DFT results

At the DFT (PBEsol) level, a neutral O-site vacancy in CsYO2 [P6_3/mmc] (32 atoms per supercell) shows a mean outward shift of the defect site's first shell of neighbours of 0.077 Å and a largest shift of a host atom of 0.079 Å.
According to PBE+D3(BJ), a neutral Sb-site vacancy (site 1 of 2) in Sb4Se3Te3 [P-1] (30 atoms per supercell) has a mean outward shift of the defect site's first shell of neighbours of -0.028 Å and a largest shift of a host atom of 0.356 Å.
At the DFT (PBEsol) level, a neutral Hf-on-Zr antisite in Ba3HfZr2O9 [P2/m] (30-atom cell) shows a mean outward shift of the defect site's first shell of neighbours of -0.013 Å and a largest shift of a host atom of 0.015 Å.
At the DFT (PBE) level, a neutral Al-site vacancy (site 2 of 2) in InGaAl2O6 [R3] (40 atoms per supercell) shows a mean outward shift of the defect site's first shell of neighbours of 0.280 Å and a largest shift of a host atom of 0.419 Å.
According to DFT (PBEsol), a neutral Si-on-Sn antisite in Mg2SnSiN4 [Ama2] (32-atom cell) has a mean outward shift of the defect site's first shell of neighbours of -0.265 Å and a largest shift of a host atom of 0.302 Å.
According to DFT (PBEsol), a neutral O vacancy (site 3 of 4) in GeSi3O8 [P2/m] (48-atom cell) has a mean outward shift of the defect site's first shell of neighbours of -0.031 Å and a largest shift of a host atom of 0.065 Å.
According to DFT (PBEsol), a neutral vacancy (14-fold site) in Hg [P6/mmm] (27 atoms per supercell) has a mean outward shift of the defect site's first shell of neighbours of -0.042 Å and a largest shift of a host atom of 0.196 Å.
According to DFT (PBE), a neutral Rh-site vacancy in α-Rh2O3 (40 atoms per supercell) has a mean outward shift of the defect site's first shell of neighbours of 0.091 Å and a largest shift of a host atom of 0.186 Å.
According to DFT (PBE), a neutral Cu-site vacancy in Li4AgCuBi2 [R3m] (32 atoms per supercell) has a mean outward shift of the defect site's first shell of neighbours of -0.079 Å and a largest shift of a host atom of 0.354 Å.
According to PBE+D3(BJ), a neutral Te vacancy (site 3 of 3) in Hf2SeTe3 [P3m1] (24-atom cell) has a mean outward shift of the defect site's first shell of neighbours of 0.348 Å and a largest shift of a host atom of 1.476 Å.
According to DFT (PBEsol), a neutral Se-site vacancy (site 3 of 5) in Pb5Sn3Se8 [P2/m] (32 atoms per supercell) has a mean outward shift of the defect site's first shell of neighbours of -0.092 Å and a largest shift of a host atom of 0.350 Å.
At the DFT (PBEsol) level, a neutral vanadium-site vacancy (site 1 of 2) in HfTiV2O8 [Cmm2] (24 atoms per supercell) shows a mean outward shift of the defect site's first shell of neighbours of 0.156 Å and a largest shift of a host atom of 0.308 Å.
At the DFT (PBE) level, a neutral Ga-site vacancy in AuGaO2 [P6_3/mmc] (32 atoms per supercell) shows a mean outward shift of the defect site's first shell of neighbours of 0.111 Å and a largest shift of a host atom of 0.112 Å.
At the r2SCAN meta-GGA level, a neutral Ge-site vacancy in HfGe2Si3N8 [C2] (28 atoms per supercell) shows a mean outward shift of the defect site's first shell of neighbours of -0.289 Å and a largest shift of a host atom of 1.188 Å.
At the DFT (PBE) level, a neutral Zn-site vacancy (site 3 of 3) in CdZn3O4 [P3m1] (32 atoms per supercell) shows a mean outward shift of the defect site's first shell of neighbours of 0.207 Å and a largest shift of a host atom of 0.238 Å.
According to r2SCAN meta-GGA, a neutral Ca-site vacancy in CaCuP [P6_3/mmc] (24 atoms per supercell) has a mean outward shift of the defect site's first shell of neighbours of -0.021 Å and a largest shift of a host atom of 0.079 Å.
At the DFT (PBEsol) level, a neutral W-site vacancy (6-fold site) in Hf2ZrW3N6 [P-6] (36 atoms per supercell) shows a mean outward shift of the defect site's first shell of neighbours of 0.132 Å and a largest shift of a host atom of 0.149 Å.
At the DFT (PBEsol) level, a neutral Ga-on-Al antisite (site 1 of 2) in AlGaN2 [P3m1] (32-atom cell) shows a mean outward shift of the defect site's first shell of neighbours of 0.043 Å and a largest shift of a host atom of 0.053 Å.
At the DFT (PBE) level, a neutral Ti-site vacancy in clinopyroxene NaTiSi2O6 (40 atoms per supercell) shows a mean outward shift of the defect site's first shell of neighbours of 0.147 Å and a largest shift of a host atom of 0.652 Å.
According to DFT (PBE), a neutral Ga-site vacancy (site 2 of 4) in Ga2AlAs2Sb [P1] (24 atoms per supercell) has a mean outward shift of the defect site's first shell of neighbours of -0.217 Å and a largest shift of a host atom of 0.379 Å.
At the DFT (PBE) level, a neutral P-site vacancy (site 1 of 6) in InGaP2 [P3m1] (36 atoms per supercell) shows a mean outward shift of the defect site's first shell of neighbours of -0.256 Å and a largest shift of a host atom of 0.385 Å.
At the rVV10 level, a neutral Se-on-Mo antisite (next to 3 Se and 3 Te) in Mo2SeTe3 [P3m1] (24-atom cell) shows a mean outward shift of the defect site's first shell of neighbours of 0.084 Å and a largest shift of a host atom of 0.092 Å.
At the r2SCAN meta-GGA level, a neutral Te-on-Se antisite (site 2 of 2) in Cd2SeTe [P2] (24-atom cell) shows a mean outward shift of the defect site's first shell of neighbours of 0.127 Å and a largest shift of a host atom of 0.138 Å.
At the DFT (PBE) level, a neutral Ga-site vacancy (site 3 of 4) in Ga4As3Sb [R3m] (32 atoms per supercell) shows a mean outward shift of the defect site's first shell of neighbours of -0.197 Å and a largest shift of a host atom of 0.251 Å.
At the r2SCAN meta-GGA level, a neutral In-on-P antisite (next to 4 In) in InAlPAs [P3m1] (36-atom cell) shows a mean outward shift of the defect site's first shell of neighbours of 0.180 Å and a largest shift of a host atom of 0.294 Å.
At the DFT (PBEsol) level, a neutral Hf vacancy (next to 2 C and 4 N) in Hf5CN4 [I4/m] (30-atom cell) shows a mean outward shift of the defect site's first shell of neighbours of 0.092 Å and a largest shift of a host atom of 0.124 Å.
According to r2SCAN meta-GGA, a neutral O-site vacancy (site 4 of 4) in Re3MoO12 [P4/mmm] (32 atoms per supercell) has a mean outward shift of the defect site's first shell of neighbours of 0.095 Å and a largest shift of a host atom of 0.163 Å.
At the r2SCAN meta-GGA level, a neutral Sn-site vacancy (site 6 of 6) in Sn6Ge3Si5 [P1] (28 atoms per supercell) shows a mean outward shift of the defect site's first shell of neighbours of -0.672 Å and a largest shift of a host atom of 2.499 Å.
At the DFT (PBEsol) level, a neutral Ta-site vacancy in AlTaO4 [P2/c] (24 atoms per supercell) shows a mean outward shift of the defect site's first shell of neighbours of 0.142 Å and a largest shift of a host atom of 0.312 Å.
According to rev-vdW-DF2, a neutral S vacancy in WMoSTe3 [P3m1] (24-atom cell) has a mean outward shift of the defect site's first shell of neighbours of 0.020 Å and a largest shift of a host atom of 0.117 Å.
At the DFT (PBEsol) level, a neutral C-site vacancy (next to 4 Hf and 2 Nb) in HfNbC2 [P4/mmm] (32 atoms per supercell) shows a mean outward shift of the defect site's first shell of neighbours of 0.079 Å and a largest shift of a host atom of 0.136 Å.
At the DFT-LDA level, a neutral As-site vacancy (next to 2 Ga and 2 In) in InGa2As3 [Cm] (30 atoms per supercell) shows a mean outward shift of the defect site's first shell of neighbours of -0.291 Å and a largest shift of a host atom of 0.581 Å.